DFT results

intermetallic TiNb$_3$Co$_4$Cu$_2$ (space group Amm2)
functional: DFT-PBEsol
remark: doubtful: the cell and its end members may not have kept one structure
enthalpy of mixing ΔH$_{mix}$ from the P4/mbm end members Ti$_2$Co$_2$Cu and Nb$_2$Co$_2$Cu: 6.423 meV per atom